DFT results

Formula, Space group, System, Theory, Remark, Result
Ir(acac)(CO)2 adsorbed on Ir(211) precovered with 1.6 acac per nm², -, "1.82 nm² cell, acac: acetylacetonate", r2SCAN+rVV10//rev-vdW-DF2, "the same calculation in rev-vdW-DF2 missed its lab check on clean surfaces; the layer rearranges into a higher form than its reference, and a lower one may exist; the layer has a lower arrangement that the search missed; the search may have missed a lower arrangement of the layer", energy of adsorption (negative = exothermic) -4.08 eV; change in E_ads with respect to the pristine surface (positive = less strongly bound) 1.02 eV
solid Bi(C7H14NS2)3 (C7H14NS2 has SMILES CCCCN(CC)C(=S)[S-]), -, "molecular solid, P-1, 2 f.u. per primitive cell", PBE0-D4//rev-vdW-DF2, the same calculation in rev-vdW-DF2 missed its lab check on differences between like compounds, enthalpy change on sublimation at 298 K 230.8 kJ mol⁻¹
"vacancy-compensated Sr-doped Pca2₁ Hf0.5Zr0.5O2, Sr on 3.12% of cation sites and vacancies on 1.56% of O sites", -, "uniform switching with polar-spacer interchange, (001) film, ε_biax = -2%, one quasirandom Zr16Hf15SrO63 cell", r2SCAN+rVV10, -, mean anion–cation relative displacement 0.565 Å; anion effective charge Z_eff averaged over its displacement -2.04 e
Nb on W's site beside C on Se's site in free-standing monolayer 2H-WSe2, -, -, dielectric-dependent range-separated hybrid r2SCAN, a charge is only barely stable, "thermodynamically stable charge state with the Fermi level at mid-gap -1 e; stable charge state, max. 1 e; lower limit of the stable charge-state range -2 e"
a Si dangling bond (backed by three N) with As in place of the Si near the interface of Si3N4 on the polar faces of GaN, -, "5.1 Å into the amorphous Si3N4 from interface 2, the N face, (000-1), of GaN against Si3N4", HISS, one site in one model; shallow levels aren't counted, stable charge state q at E_F = E_V (GaN) 0.00 e; stable charge state at the CBM of GaN -2 e
NH3(ads) → NH2(ads) + H(ads) on Mo(321) at a F precoverage of 10.8 nm⁻², -, cell cross-section 1.11 nm^2, harmonic transition-state theory on rev-vdW-DF2, this method missed its lab check on clean surfaces' barriers, log10 of the forward rate coefficient in s⁻¹ at 200 °C 3.3; log10 of the forward rate coefficient in s⁻¹ at 300 °C 4.8; log10 of the forward rate coefficient in s⁻¹ at 400 °C 5.9; log10 of the backward rate constant in site⁻¹ s⁻¹ at 300 °C and unit coverages 3.0
Re, P63/mmc, Ca on Re's site, r²SCAN, not checked against measurements; may not be converged with the cell's size, "dissolution energy of Ca, referenced to bulk Ca 4.09 eV"
adsorbate-free Ta(110), -, "surface Ta atom (bonded to 9 Ta, and to N of the adsorbate; 0.1 Å above the adsorbate-free surface's top heavy atom) beside reacted NO (split into N (on Ta) and O (on Ta)), at a coverage of 0.81/nm²", r2SCAN on r2SCAN+rVV10 geometries, other products may be lower, "Bader atomic charge q(Ta) in the electronic ground state 0.34 e; Bader charge on core-ionised Ta, counting the hole's positive charge -0.31 e"
amorphous In-Ga oxide (In:Ga = 1:5), -, "O atom (neighbours Ga at 1.86 Å (which has 4 O), Ga at 1.87 Å (4 O), Ga at 2.13 Å (5 O)), defect-free, quenched sample 3, 1 eV broadening, energy scale calibrated to ZnO's measured peak", LAK with a full core hole on r2SCAN geometries, not checked against measurements; a learned potential made the glass, O K-edge absorption cross section at the 1st of 4 peaks 1.10 Mb; O K-edge absorption cross section at the 2nd of 4 peaks 0.81 Mb; photoabsorption cross-section σ at the 3rd of 4 O K-edge peaks 0.71 Mb; O K-edge XAS peak cross-section (peak 4 of 4) 0.69 Mb
reaction Co(EtCp)2* → Co(cyclo[C(CHCH3)CHCHCHCH])(EtCp)* + H* on Si-terminated CoSi2(111) precovered with 8.1 H per nm², -, cell cross-section 1.49 nm^2, harmonic transition-state theory on rev-vdW-DF2, "this method missed its lab check on clean surfaces' barriers; the layer has a lower arrangement that the search missed; may be too fast, as any rise to the separated fragments isn't counted", log10 of the forward rate coefficient in s⁻¹ at 200 °C 1.0; log10 of the forward rate coefficient in s⁻¹ at 300 °C 3.1; log10 of the forward rate coefficient in s⁻¹ at 400 °C 4.5
"freestanding (010)-oriented film of θ-phase Al2O3 (C2/m, 10 cation layers thick)", -, "H2O adsorbed on both surfaces at 6 per 64 Å² each, indexed to lattice parameters 11.8, 2.9 and 5.6 Å", r2SCAN+rVV10, not checked against measurements, average bond length d_avg in cation layer 1 from the surface (mean of both sides of the slab) 1.842 Å; average bond length d_avg in cation layer 2 from the surface (mean of both sides of the slab) 1.843 Å; average bond length d_avg in cation layer 3 from the surface (mean of both sides of the slab) 1.851 Å; average bond length d_avg in cation layer 4 from the surface (mean of both sides of the slab) 1.849 Å; average bond length d_avg in cation layer 5 from the surface (mean of both sides of the slab) 1.850 Å
amorphous oxide with a metal composition of In:Ga:Zn = 3:2:1, -, "Zn atom (with a share of the trapped electrons; neighbours O at 2.02, 2.06 and 2.10 Å; nearest metal Ga at 2.71 Å; 1.48 Å from the defect) at an O vacancy (charge 0; the missing O was bonded to 2 In, 1 Ga and 1 Zn; nearest metals Zn at 1.5 Å, Ga at 1.7 Å, In at 2.2 Å, In at 2.7 Å and In at 3.2 Å)", r2SCAN ΔSCF, not checked against measurements; a learned potential made the glass, Zn 2p binding energy relative to the average for zinc in the defect-free film 0.39 eV
Ru, P63/mmc, "cleavage through a sheet of Co on Ru sites in the (0001) plane, 15.79 Co per nm² or 1 per primitive cell of the plane, neutral cell, cut between atomic planes 2.13 Å apart", PBEsol on rescaled r2SCAN geometries, not checked against measurements, "rigid ΔW_sep per Co atom (doped minus pure crystal) -0.24 eV; rigid-block cohesive strength estimated at the separation of maximum traction in r2SCAN 36.4 GPa; peak traction change Δσ_max/σ_max,0 relative to the pure crystal (estimated at the r²SCAN peak opening) -11.5 %"
amorphous oxide with a metal composition of In:Ga:Zn = 4:1:1, -, "In atom (bonded to 6 O; 3.82 Å from the defect) at interstitial H (charge +1; as a hydroxyl; nearest metals Ga at 2.7 Å, Ga at 2.7 Å, In at 2.8 Å, In at 2.8 Å and In at 3.0 Å)", HSE06 on r2SCAN geometries, "such values missed their lab check, which had only other elements; a learned potential made the glass", ¹¹⁵In nuclear quadrupole coupling constant (C_Q) -147 MHz
Ti (titanium), No. 194, "interstitial C at the prismatic ⟨a⟩ edge dislocation, slip vector 1/3⟨11-20⟩, slip plane (1-100), dislocation line parallel to [0001], linear defect density 1 per 9.2 Å", PBEsol, the same calculation in r2SCAN missed its lab check in other metals, "segregation energy to the dislocation, sign chosen so that positive means attraction 0.16 eV"
gaseous MnCp(CO)(NH3), -, name: ammine(carbonyl)(cyclopentadienyl)manganese, ωB97M-V//ωB97X-D3(BJ), a ground state's spin is unsure, contribution of manganese 3d atomic orbitals to the molecular orbital that loses an electron on vertical ionization 68 %; contribution of carbon 2p atomic orbitals to the molecular orbital that loses an electron on vertical ionization 19 %; contribution of oxygen 2p atomic orbitals to the molecular orbital that loses an electron on vertical ionization 12 %; r.m.s. radius of the orbital that loses an electron on vertical ionisation 1.4 Å
shorted thin-film capacitor of wurtzite-structured Zn0.67Mg0.33O(0001) with N-terminated ZrN(111) as top and bottom electrodes, -, "8-cation-layer film, minority cations ordered in zigzag chains, NaCl-type ZrN electrodes strained to the film's lattice, monodomain, sharp interfaces", r2SCAN+rVV10, "not checked against measurements; an electrode reconstructed; a band edge is near the Fermi level in r2SCAN+rVV10, so carriers may spill into the film", out-of-plane electric field E_film (negative if opposed to the polarization P) -3.5 MV/cm
extra Rh atom in ordinary-density amorphous SiO2 built by bond switching, -, "charge state q = +1, arithmetic mean over cells", DD-PBE0 on r2SCAN geometries, not checked against measurements; the glass is a bond-switching model, migration barrier over 10 Å from the lowest-energy site 0.63 eV
one Ar atom on free-standing graphene with a divacancy whose 4 rim atoms each carry one H, -, saddle-point configuration for penetration, r2SCAN+rVV10, -, wavenumber of the guest's highest vibration in the harmonic approximation (sheet immobilised) 379 1/cm; 2nd highest harmonic vibrational frequency of the guest (sheet fixed) 286 1/cm
gas-phase protolysis TiCpCl2F + HF → TiCpClF2 + HCl, -, -, ωB97X-D3(BJ), -, S(TS) − S(separated reactants) at 298 K and 1 bar on the singlet spin surface -150.8 J/(mol K); ZPE(TS) − ΣZPE(isolated reactants) for the singlet path -2.8 kJ mol⁻¹
an isolated pair of neutral Re and Os atoms, -, "lowest electronic state found, relative to the separate atoms", scalar-relativistic r2SCAN, "not checked against measurements; lacks spin-orbit coupling, which matters here", interaction energy ΔE_int at 1.8 Å -1.540 eV; interaction energy ΔE_int at 2 Å -3.651 eV
aqueous cleavage of the Si-O bond of Si(OH)3-OSO2OH (a cluster model of SiO2 in sulfuric acid) by HO2⁻ (keeping its O-O bond), -, "plus 3 explicit H2O, etchant conc. 1 M, proceeding associatively", ωB97M-V/C-PCM//B3LYP-D4, this method missed its lab check, "ΔG_RC relative to isolated reactants (T = 25 °C) -134.5 kJ mol⁻¹; first transition-state free energy referenced to the reactants at infinite separation (silicon–oxygen bond formation, 25 °C) -95.3 kJ mol⁻¹; relative Gibbs energy of intermediate 1 (adduct, 25 °C, separated reactants = 0) -98.2 kJ mol⁻¹; Gibbs free energy of TS2 (2 H transfers) relative to the separated reactants at 25 °C -88.6 kJ mol⁻¹; relative Gibbs energy of the adduct INT2 (25 °C, separated reactants as zero) -87.6 kJ mol⁻¹; Gibbs free energy change from the isolated reactants to transition state 3 (silicon–oxygen bond scission) at 25 °C -76.4 kJ mol⁻¹"
Cu (copper), No. 225, "cleavage through a sheet of Ru on Cu sites in the (111) plane, 1 Ru per primitive in-plane unit cell (planar density 18.09 × 10¹⁴ cm⁻²), electrically neutral cell, fracture plane between layers originally 2.06 Å apart", r²SCAN, this method missed its lab check, "E_seg per Ru atom (bulk → relaxed cleavage surface, negative values weaken cohesion) 0.18 eV; relative change in relaxed W_sep vs. the pure crystal 16.3 %"
amorphous oxide with a metal composition of In:Ga:Zn = 5:1:3, -, "O atom (bonded to 1 In and 2 Ga at 1.85 to 2.12 Å), non-defective cell, melt-quench realization 5", HSE06 on r2SCAN geometries, such values missed their lab check; a learned potential made the glass, ¹⁷O quadrupolar coupling constant C_Q 5.52 MHz
hexagonal La2O3, P-3m1, "vanadium (V, which isn't a vacancy) on La's site, charge +2, atom: O with 5 La at 2.40 to 2.85 Å, 3.6 Å from the defect", r2SCAN ΔSCF, such values missed their lab check, O 1s BE shift referenced to the same crystallographic site in the pristine host -0.11 eV; O 1s core-level shift with respect to the site-averaged pristine bulk value -0.37 eV; O 1s initial-state CLS vs. the equivalent site in defect-free bulk -0.17 eV; final-state relaxation contribution to the O 1s BE shift from the perfect-lattice value at the same site 0.06 eV
SiH2(SiH3)-H + H2O2 + HF reaction in water oxidizing the Si-H bond (silicon cluster model), -, "extra explicit H2O: 3, etchant: 1 M and preassociated, oxidation: multistep", r2SCAN-D4/SMD//B3LYP-D4, this method missed its lab check, "ΔG_RC relative to isolated reactants (T = 25 °C) 27.2 kJ mol⁻¹; ΔG(separated reactants → TS1) for Si-F formation with 2 H transfers at 25 °C 87.6 kJ mol⁻¹; ΔG(separated reactants → intermediate adduct) at 25 °C 78.1 kJ mol⁻¹; Gibbs energy at 25 °C of the second activated complex (formation of H–O, scission of Si–H and O–O, transfer of hydrogen) taking the separated reactants as zero 105.3 kJ mol⁻¹; ΔG(separated reactants → product complex) at 25 °C -394.7 kJ mol⁻¹"
V on Si's site near the interface of SiO2 on the polar faces of 4H-SiC, -, "1.3 Å into the 4H-SiC from interface 2, the C face, (000-1), of 4H-SiC against SiO2, at a site bonded to 4 C", HSE06, one site in one model, position of the +1/0 charge transition level relative to the valence-band maximum of 4H-SiC 0.93 eV; energy of the 4H-SiC CBM above the +1/0 transition level 2.20 eV; +1/0 trap level above the valence band edge of amorphous SiO2 3.30 eV; CTL (+1/0) depth below the a-SiO2 CBM 4.17 eV; position of the 0/-1 charge transition level relative to the valence-band maximum of 4H-SiC 2.17 eV; energy of the 4H-SiC CBM above the 0/-1 transition level 0.96 eV
the gas-phase ligand exchange Pt(CH2CHCH2)2 + AlH3 → PtH(CH2CHCH2) + AlH2(CH2CHCH2), -, -, PBE0-D3(BJ)//ωB97X-D3(BJ), not checked against measurements; a lower saddle may exist, "ΔH_TS (298 K, singlet, step 1 of 2, vs. separated reactants) -63.2 kJ mol⁻¹"
interstitial-type B defect near the boundary of a SiO2 layer on Si3N4, -, "1.1 Å into the amorphous Si3N4 from interface 2, bonded to 1 N + 2 O at charge +3, bonded to 1 N + 1 O + 1 Si at charge -1, Fermi level at the VBM of amorphous Si3N4, against α-rhombohedral B", HISS, one site in one model; includes a wider rearrangement of the stack; not checked against measurements, formation energy (q = 0) 3.21 eV
a-InZnO (In:Zn = 1:5), -, "H atom (of a hydroxyl; nearest O at 0.997 and 1.73 Å; its O has Zn at 1.99 Å (which has 4 O), Zn at 2.15 Å (4 O), Zn at 2.18 Å (5 O)) at interstitial H (charge +1; as a hydroxyl; nearest metals Zn at 2.2 Å, Zn at 2.4 Å, Zn at 2.6 Å, Zn at 2.7 Å and In at 2.8 Å)", r²SCAN, "such values missed their lab check, which had only other elements; a learned potential made the glass", C_Q(²H) 0.204 MHz; quadrupole asymmetry parameter η 0.04
substitutional Zr on the Al site at the Σ3 (111)[1-10] symmetric tilt grain boundary of CsCl-type RhAl, -, 0.61 nm² per solute atom, RPBE, not checked against measurements, "E_seg at the most stable segregation site, relative to a substitutional site in bulk RhAl (negative if bound) -0.28 eV"
bromine-terminated silicon (100) in the 2×1 reconstruction (one Br at each end of every dimer), -, "one impact of a neutral 50 eV Ar atom, incident at 30° from the normal, on a line that passes 1.73 Å from Br 2.1 Å above the top and 1.54 Å from Si 1.2 Å below the top, slab at 0 K, at the moment of the greatest force on the projectile", r²SCAN, "not checked against measurements; one trajectory, not a mean", "potential energy U, with U = 0 for the slab at rest and the projectile infinitely far away 23.24 eV"